{"formula": "ordered CdAl1.5In0.5O4", "sg": "R-3m", "xc": "DFT-LDA", "formation energy per atom [eV/atom]": -2.7}
{"formula": "ordered Hf0.5Zr0.5O2", "sg": "P21/m", "xc": "GGA-PBE", "formation energy per atom [eV/atom]": -3.4}
{"formula": "PbZrSrBaO6", "sg": "F-43m", "xc": "MACE-MPA-0+D3(BJ) (machine-learned potential)", "formation energy per atom [eV/atom]": -2.7}
{"formula": "Zr5CN4", "sg": "I4/mmm", "xc": "GGA-PBE", "formation energy per atom [eV/atom]": -1.6}
{"formula": "Bi2Sc2As3I3", "sg": "C2/m", "xc": "PET-OMAD-S (machine-learned potential)", "remark": "doubtful: it includes the strain energy of another functional's geometry", "formation energy per atom [eV/atom]": -0.7}
{"formula": "NiCoSbI", "sg": "P3m1", "xc": "GGA-PBEsol", "formation energy per atom [eV/atom]": 0.0}
{"formula": "tetragonal WO3", "sg": "P4/ncc", "experiment": "WO3 (yellow, P21/c): formation enthalpy = -840 kJ/mol (298 K)", "xc": "BLYP", "remark": "doubtful: it includes the strain energy of another functional's geometry", "formation energy per atom [eV/atom]": -2.3}
{"formula": "Co2B", "sg": "I4/mcm", "xc": "optB88-vdW", "remark": "doubtful: it includes the strain energy of another functional's geometry", "formation energy per atom [eV/atom]": -0.2}
{"formula": "FeTi2S2Se2", "sg": "C2/m", "xc": "r²SCAN", "formation energy per atom [eV/atom]": -1.1}
{"formula": "ordered PbHf0.5Ti0.5O3", "sg": "I4/m", "xc": "MS2", "remark": "doubtful: it includes the strain energy of another functional's geometry", "formation energy per atom [eV/atom]": -2.6}
{"formula": "AlGa7As4Sb4", "sg": "Pm", "xc": "SCAN", "remark": "doubtful: it includes the strain energy of another functional's geometry", "formation energy per atom [eV/atom]": -0.3}
{"formula": "double perovskite AlNaK2H6", "xc": "PET-OMat-S (machine-learned potential)", "formation energy per atom [eV/atom]": -0.3}